Simulation summary

According to HISS, a (100) slab of Rb2VCl4Br2 (I4/mmm, tetragonal) (film 10.6 angstroms in thickness) has a total magnetic moment per atom of 0.1 μB per atom.
At the r²SCAN+D3(BJ) level, KRuOCl4 (C2/m, monoclinic) shows a total magnetic moment per atom of 0.1 μB per atom.
At the HISS level, a (11-20) slab of potassium lithium rhodium fluoride KLiRhF6 (P312, trigonal) (film 7.8 angstroms in thickness) shows a total magnetic moment per atom of 0.1 μB per atom.
According to r²SCAN, Fe3Co2Ni3B4 (Cm) has a total magnetic moment per atom of 0.9 μB per atom.
According to vdW-DF-cx+U, ErAu2In (Fm-3m) has a total magnetic moment per atom of 0.8 μB per atom.
According to r²SCAN, a (10-10) slab of chromium palladium phosphide CrPdP (P-62m, hexagonal) (film 10.9 angstroms in thickness) has a total magnetic moment per atom of 1.1 μB per atom.
At the PBEsol+SOC level, a (110) slab of bcc iron (film 5.9 angstroms in thickness) shows a total magnetic moment per atom of 2.5 μB per atom.
According to PBEsol, the (10-11) surface of D019 Fe3Ge (P63/mmc) (15.1 Å film) has a total magnetic moment per atom of 1.6 μB per atom.
At the HSE06 level, intermetallic TiCrMnAl (F-43m, cubic) (remark: doubtful) shows a total magnetic moment per atom of 1.0 μB per atom.
At the HISS level, the (001) surface of Cd2CuP2O8 (P-1) (19.5 Å film) shows a total magnetic moment per atom of 0.1 μB per atom.
According to PBEsol+SOC, intermetallic CrRuIrGa (F-43m, cubic) (remark: not the ground state) has a total magnetic moment per atom of 0.5 μB per atom.
At the HSE12s level, a (010) slab of K2VCl3F (Immm, orthorhombic) (film 9.8 angstroms in thickness) (remark: not the ground state) shows a total magnetic moment per atom of 0.4 μB per atom.
According to HSE06, a (110) slab of intermetallic NbMnIrAl (F-43m, cubic) (film 4.3 angstroms in thickness) has a total magnetic moment per atom of 0.6 μB per atom.
According to HSE06, intermetallic PtNi2Cu3 (P3m1, trigonal) has a total magnetic moment per atom of 0.4 μB per atom.
According to PBEsol, a (010) slab of intermetallic Ti5TaCo6 (film thickness ~12 Å, {110}-oriented with respect to the parent cubic axes, Ir in place of the outermost Co) has a total magnetic moment per atom of 0.2 μB per atom.
According to r²SCAN, a (110) slab of intermetallic MnFe3PtPd (~8 Å thick, indexed on the ordered crystal's axes) has a total magnetic moment per atom of 2.3 μB per atom.